Computed values

aluminum vacancy (V_Al) in the vicinity of the Al2O3/Al0.25Ga0.75N(0001) interface, 6.0-Å depth in Al0.25Ga0.75N relative to interface 1, (0001) (Ga-polar) Al0.25Ga0.75N face adjoining Al2O3, bonded to 4 N atoms by HSE06 (remark: one site in one model; the defect moves or rebonds away from this site; this method missed its lab check) → transition level above valence band of amorphous Al2O3 (+3/0) 1.30 eV, transition level below conduction band of amorphous Al2O3 (+3/0) 4.14 eV
Ga2O3 in the amorphous state, O atom (neighbours Ga at 1.89 Å (which has 3 O), Ga at 1.89 Å (4 O), Ga at 1.97 Å (5 O); 2.98 Å from the defect) at an O vacancy holding one H (charge 0; as H on metal; the missing O was bonded to 3 Ga; nearest metals Ga at 1.8 Å, Ga at 2.3 Å, Ga at 2.8 Å, Ga at 3.1 Å and Ga at 3.6 Å) by HSE06 on r2SCAN geometries (remark: not checked against measurements; a learned potential made the glass; this form is never the stable one in HSE06) → isotropic ¹⁷O hyperfine coupling -73.0 MHz, principal ¹⁷O hyperfine value (smallest in size) -58.0 MHz, principal ¹⁷O hyperfine value (middle in size) -58.0 MHz, principal ¹⁷O hyperfine value (largest in size) -102 MHz
amorphous indium gallium oxide with an atomic In:Ga ratio of 3:1, O atom (bonded to 3 In and 1 Ga; 3.54 Å from the defect) at interstitial H (charge -1; as a hydroxyl; nearest metals In at 2.5 Å, In at 2.5 Å, In at 2.8 Å, In at 3.0 Å and In at 3.3 Å) by r2SCAN (remark: such values missed their lab check; a learned potential made the glass; it may ionize in a larger cell; metals trap two of the electrons, and in HSE06 such forms are almost never as stable as charge +1; includes a lasting rearrangement of the glass) → quadrupole coupling C_Q of ¹⁷O 2.19 MHz, field-gradient asymmetry η 0.13
polar Pca2_1 HfO2(001) slab between the (110) faces of two molybdenum electrodes shorted together, 8 cation planes thick, bcc Mo strained to fit the film, abrupt single-domain model, polarization counted from cubic fluorite, with 1/2 O added and 1/2 H added for each outermost cation at its top interface by RPBE on r2SCAN+rVV10 geometries (remark: not checked against measurements; such voltages were far off in lab checks, mostly with the wrong sign) → built-in voltage (top electron barrier minus bottom, at zero displacement field) -0.25 V
Si2CN4 in Aea2, Cr on Si's site by HSE06 → distance from the Cr atom to its nearest neighbour, N (charge -2) 2.00 Å, displacement of the Cr atom from the lattice site (charge -2) 0.32 Å
antiparallel MgCl2/GaS heterobilayer with AbbA CbA stacking (MgCl2 on top), stacking listed bottom to top, anions in uppercase, layers strained to a common in-plane lattice constant by rev-vdW-DF2 (remark: not checked against measurements) → energy relative to AbbA BaC stacking -0.55 meV per unit cell, interlayer spacing between the facing atomic planes 3.125 Å, electrostatic potential step (vacuum above minus below) 114.9 mV, interlayer shear mode of rigid layers 18.3 cm-1, interlayer breathing mode of rigid layers 36.7 cm-1
rhombohedral lanthanum aluminium oxide, cobalt incorporated on the aluminum sublattice (Co_Al), most stable geometry for each charge state by DD-r2SCAN (remark: rough, as the host's stress is far from linear; not checked against measurements) → relaxation volume (charge 0) 0.7 Å³, slope of the formation energy with tensile biaxial strain in the (001) plane (charge 0) -21 meV/%, slope of the formation energy with tensile strain under uniaxial stress along [100] (charge 0) -5 meV/%
SiO2 layer on Si0.5Ge0.5(001) strained to match silicon in-plane, Si dangling bond (backed by two Si and one Ge, a centre of the Pb family) near the interface, 0.9 Å into the Si0.5Ge0.5 from interface 1, total charge 0, reaction: Si• + HCl → Si-Cl + H by r2SCAN (remark: one path at one site in one model; a route with other bond changes is lower; the released atom ends up bonded, not free; the products have a lower arrangement; only H's modes are counted; not checked against measurements) → zero-point correction to the forward barrier (with hydrogen) -0.161 eV, zero-point correction to the forward barrier (with deuterium) -0.114 eV, zero-point correction to the reverse barrier (with hydrogen) -0.148 eV, zero-point correction to the reverse barrier (with deuterium) -0.105 eV, zero-point correction to the reaction energy (with hydrogen) -0.013 eV, zero-point correction to the reaction energy (with deuterium) -0.009 eV
oxygen vacancy in amorphous mixed Ga–Zn oxide, metal ratio Ga:Zn = 5:1, number of atoms: 174, sample index: 4 by r2SCAN + transition-state theory (remark: a learned potential made the glass; not checked against measurements; corrected for the glass's own relaxation) → log10 of the defect's diffusivity in cm²/s (charge +2, at 100 °C) -24.1, log10 of the defect's diffusivity in cm²/s (charge +2, at 200 °C) -19.2, log10 of the defect's diffusivity in cm²/s (charge +2, at 300 °C) -16.1, log10 of the defect's diffusivity in cm²/s (charge +2, at 400 °C) -13.9
(110)-oriented ZnF2 surface, reaction Zn* + en(g) → Zn(en)* (en = ethylenediamine) at a top Zn atom (originally bonded to 5 F), 1.65 nm² supercell by HSE06-D3(BJ)//r2SCAN+rVV10 (remark: not checked against measurements) → reaction energy of the ligand's uptake -2.87 eV
2-atom manganese cluster supported on bare β-Mo2N(001), lowest-energy structure found, unreacted with the surface by r2SCAN+rVV10 (remark: this method missed its lab check; the slab's magnetism may be an artefact) → binding energy per atom against isolated adatoms (positive if bound) 0.16 eV, energy to detach one atom as an isolated adatom 0.32 eV, binding energy per atom against free atoms (positive if bound) 3.01 eV
ordered Hf0.5Zr0.5O2 in Pc, carbon–lanthanum defect pair (C_O–La_Zr), polar orthorhombic phase, Hf and Zr in alternate (001) planes, charge 0, spin 1/2, on the O site with 1 Hf and 2 Zr at a mean 2.11 Å, about C1 symmetry, nucleus: Hf with 6 O at 1.99 to 2.28 Å and 1 C at 2.16 Å, 2.16 Å from the atom with the most spin by HSE06 → net spin on the atom (in its Voronoi cell) -0.003 electrons, net d spin on the atom (in its PAW sphere) -0.005 electrons
ZrO2:Tb (18.8 cat%) in the monoclinic P21/c phase with compensating V_O on 4.69% of sites, fully relaxed, single Zr26Tb6O61 SQS by PBEsol → mean static permittivity (at fixed strain) 19.8, lowest principal static permittivity (at fixed strain) 17.5, middle principal static permittivity (at fixed strain) 20.3, highest principal static permittivity (at fixed strain) 21.6
β-Si3N4(0001) with 6.0 NH2 and 6.0 NH per nm², N atom (in C12H29N3Ta; bonded to C and Ta) of the adsorbed product of the step N-H* + Ta(NtBu)(NEt2)3 → N-Ta(NtBu)(NEt2)2* + HNEt2, coverage 0.67 per nm² by PBEsol ΔSCF on r2SCAN+rVV10 geometries (remark: not checked against measurements; the product may have lower forms) → core-level N 1s binding-energy shift (relative to N bonded to C and Ta in gaseous Ta(NtBu)(NEt2)3) -0.80 eV
gaseous MoMeCl3, name: trichloro(methyl)molybdenum by binary-encounter-Bethe (BEB) theory on G0W0 levels//ωB97X-D3(BJ) (remark: not checked against measurements) → total electron-impact ionization cross section at 70 eV 18.6 Å², total electron-impact ionization cross section at 100 eV 17.9 Å², total electron-impact ionization cross section at 200 eV 13.9 Å², total electron-impact ionization cross section at 500 eV 8.04 Å², total electron-impact ionization cross section at 1000 eV 4.83 Å²
3C-SiC in F-43m, Al on Si's site next to B on Si's site, 3C polytype, charge -1, spin 1/2, about Cs symmetry, nucleus: Si with 4 C at 1.88 to 1.90 Å, 1.89 Å from the atom with the most spin, mean of 2 alike by PBEsol on HSE06 geometries (remark: the isotropic part lacks core polarization) → isotropic ²⁹Si hyperfine coupling a 12.6 MHz, axial ²⁹Si hyperfine coupling b (A∥ = a + 2b) -0.57 MHz
α-aluminum(III) oxide in R-3c, calcium–germanium defect pair (Ca_Al–Ge_Al), charge +2, spin 1, about C1 symmetry, nucleus: Al with 6 O at 1.80 to 2.19 Å, 2.19 Å from the atom with the most spin by PBEsol on HSE06 geometries → quadrupole coupling eQVzz/h of ²⁷Al -6.79 MHz, net spin on the atom (in its Voronoi cell) -0.002 electrons
amorphous In-Zn oxide (In:Zn = 1:3), In atom (with a share of the trapped electrons; neighbours O at 2.14, 2.19 and 2.22 Å; nearest metal In at 2.86 Å; 1.79 Å from the defect) at an O vacancy (charge 0; the missing O was bonded to 3 In and 1 Zn; nearest metals In at 1.8 Å, In at 2.0 Å, Zn at 2.5 Å, In at 2.7 Å and In at 3.5 Å) by LAK on r2SCAN geometries (remark: such values missed their lab check, which had only other elements; a learned potential made the glass; it may ionize in a larger cell) → quadrupole coupling C_Q of ¹¹⁵In -298 MHz, field-gradient asymmetry η 0.60
scission of the Si-N bond of Si(OH)3-NHSiH3 (a Si3N4 model cluster) by HF2⁻ in aqueous solution, 4 additional explicit H₂O, etchant at 1 mol L⁻¹, associative reaction path by PBE0-D3(BJ)/SMD//B3LYP-D4 (remark: this method missed its lab check) → Gibbs energy of the reactant complex relative to the separated reactants (25 °C) 10.2 kJ/mol, Gibbs energy of the first transition state relative to the separated reactants (Si-F forms and H transfer, 25 °C) 46.4 kJ/mol, Gibbs energy of the first intermediate relative to the separated reactants (adduct, 25 °C) 30.5 kJ/mol, Gibbs energy of the second transition state relative to the separated reactants (H transfer, 25 °C) 44.0 kJ/mol, Gibbs energy of the second intermediate relative to the separated reactants (adduct, 25 °C) 4.9 kJ/mol, Gibbs energy of the third transition state relative to the separated reactants (Si-N breaks, 25 °C) 7.1 kJ/mol
gaseous TeMe(OtBu)⁻, doublet, anion of: (tert-butoxo)(methyl)tellurium by ωB97X-D3(BJ) → Te-C distance (center to ligand) 2.133 Å, Te-O distance 2.467 Å, C-Te-O angle 78 degrees
copper dialuminide in I4/mcm, freestanding (100) thin film (t = 1.1 nm), 11-layer slab, Al-terminated on both sides, outermost Al–Al interlayer spacing 1.09 Å before relaxation, ordered O adlayer on the top surface at 3.5 atoms/nm² by r2SCAN (remark: partly reconstructed from the ideal cut) → relaxed interlayer spacing (layers 1 and 2 from the top) 1.022 Å, relaxed interlayer spacing (layers 2 and 3 from the top) 1.148 Å, relaxed interlayer spacing (layers 3 and 4 from the top) 1.026 Å
ZrO2(-111) (monoclinic, fluorinated surface, 18.0 F/nm²), ligand transfer F* + AlCl2(CH3) → Cl* + AlFCl(CH3), which hands Cl to a top Zr atom (originally bonded to 5 F and 3 O), 1.33 nm² supercell by r2SCAN+rVV10 (remark: not checked against measurements; the starting site has a lower form; the surface is metastable, as it has a lower form) → energy of the most strongly bound state found (relative to the separated reactants) -1.77 eV, reaction energy (from the most strongly bound state found to the separated products) 1.93 eV
uncovered (111) face of gold, Cl atom (in Cl4Mo; bonded to Mo, and to Au of the surface; one of 2 alike) of the adsorbed product of the step MoCl5 → MoCl4* + Cl*, adsorbate coverage of 0.86 per nm² by r2SCAN ΔSCF on r2SCAN+rVV10 geometries (remark: not checked against measurements; the real surface's full reconstruction is left out; the product may have lower forms) → core-level Cl 2p3/2 binding-energy shift (relative to Cl bonded to H in gaseous HCl, after adding the adsorbate-free surface's work function) -4.63 eV, initial-state part of the Cl 2p3/2 shift (relative to Cl bonded to H in gaseous HCl, after adding the adsorbate-free surface's work function) -0.36 eV, final-state (screening) part of the Cl 2p3/2 shift (relative to Cl bonded to H in gaseous HCl, after adding the adsorbate-free surface's work function) -4.27 eV
clean TiN(100), surface Ti atom (bonded to 5 N and H, and to C of the adsorbate; 0.1 Å below the adsorbate-free surface's top heavy atom) beside the adsorbed product of the step AlMe2* → AlMe* + Me* (earlier: AlMe3 monomer dissociates at its bond to Me), adsorbate coverage of 0.86 per nm² by RPBE ΔSCF on r2SCAN+rVV10 geometries (remark: its lab check passed, but had no case like this; the program warned about the relaxation's electronic state; the product may have lower forms) → core-level Ti 2p3/2 binding-energy shift (relative to the substrate's own line) 0.17 eV
vanadium aluminium carbide in P63/mmc, zinc in an interstitial position (Zn_i) by PBEsol on r2SCAN geometries (remark: not checked against measurements) → solution energy (against bulk Zn) 2.76 eV
α-cristobalite SiO2(101) with a single-silanol density of 4.9 nm⁻², reaction O-B(OEt)2* + H2O → O-B(OH)(OEt)* + EtOH (co-reactant's ligand exchange; following O-H* + B(OEt)3 → O-B(OEt)2* + EtOH; the grafted B is bonded to one O of the surface), cell area 1.63 nm² by transition-state theory on r2SCAN+rVV10 (remark: this method missed its lab check on barriers; the products lie above the transition state) → log10 of the rate of crossing the barrier in s⁻¹ (from the gas at 1 Torr, per free site, 100 °C) 1.7, log10 of the rate of crossing the barrier in s⁻¹ (from the gas at 1 Torr, per free site, 200 °C) 1.5, log10 of the rate of crossing the barrier in s⁻¹ (from the gas at 1 Torr, per free site, 300 °C) 1.3, log10 of the rate of crossing the barrier in s⁻¹ (from the gas at 1 Torr, per free site, 400 °C) 1.2, log10 of the rate constant of crossing the barrier in s⁻¹ (from the adsorbed state, 100 °C) 4.1, log10 of the rate constant of crossing the barrier in s⁻¹ (from the adsorbed state, 200 °C) 5.7
Ti3AlC(001)/m-HfO2(001)/Ti3AlC(001) stack, Hf atom (bonded to 1 N at 2.06 Å and 5 O at 2.09 to 2.41 Å; bonded to the added N; 2.9 Å into the monoclinic HfO2(001) from the electrode's outer plane) at N on O's site (1.7 Å into the monoclinic HfO2(001) from the electrode's outer plane) in a stack by LAK ΔSCF on r2SCAN geometries (remark: atoms' shifts narrowly missed their lab check; one small model of the interface; atoms move off their sites; the stack's own moments are left out; a final state screened by an electron from the metal, up to 1 eV under the poorly screened one; the oxide's binding energies are probably too high) → difference of the Hf 4f binding energy from that of gaseous HfF4 (the solid's counted from the Fermi level, and the gas's from the vacuum level) -8.83 eV
antipolar orthorhombic (Pbca) HfO2 with Ti on 6.25% of the cation sites, clamped to the polar phase's (111) plane at -2% biaxial strain, in its own lowest orientation, one quasi-random Hf30Ti2O64 cell by HSE06 on r2SCAN+rVV10 geometries (remark: not checked against measurements) → highest filled level relative to the polar Pca21 film's (aligned at the anions) -0.13 eV, lowest empty level relative to the polar Pca21 film's (aligned at the anions) -0.06 eV
gallium mononitride in P63mc, substitutional Co on the Ga site at a perfect basal ⟨a⟩ screw dislocation, Burgers vector 1/3⟨11-20⟩, line along ⟨11-20⟩, core structure: shuffle set, in the middle of a six-membered ring, one defect per 12.7 Å of line by HSE06 on r2SCAN geometries (remark: the same calculation in r2SCAN missed its lab check in Si) → binding energy to the dislocation (positive if they attract, Fermi level 0.16 eV above the valence band) 1.01 eV, binding energy to the dislocation (positive if they attract, Fermi level 2.98 eV above the valence band) 0.67 eV
a Ge dangling bond (backed by three Ge) with added H near the interface of GeO2 on Ge(110), 0.9 Å into the Ge from interface 1 by r2SCAN (remark: one site in one model; a lower structure may be missing; not checked against measurements) → binding energy (positive if bound) relative to interstitial H 5.9 Å into the Ge (Fermi level at the VBM of Ge) 2.05 eV, binding energy (positive if bound) relative to interstitial H 5.9 Å into the Ge (Fermi level at mid-gap of Ge) 2.05 eV, binding energy (positive if bound) relative to interstitial H 5.9 Å into the Ge (Fermi level at the CBM of Ge) 1.91 eV
AlI3 on Al/Rh-terminated RhAl(110) with 3.0 preadsorbed CH2CHCH2 per nm², supercell area of 1.01 nm² by rev-vdW-DF2 → net Bader charge on the adsorbate 0.04 e, work function change on adsorption 1.11 eV, highest harmonic wavenumber of the adsorbate 325 cm-1
wurtzite AlN with B on 8.33% of the cation sites and La on 8.33% of the cation sites, stress-free, one quasi-random Al40B4La4N48 cell, uniform polarization reversal through the layered hexagonal structure by PBEsol (remark: not checked against measurements) → switching barrier 259.3 meV per formula unit, energy of the reversed state relative to the start, with the dopants left in place -5.1 meV per formula unit, spontaneous polarization (half the charge switched along c) 127.8 μC/cm²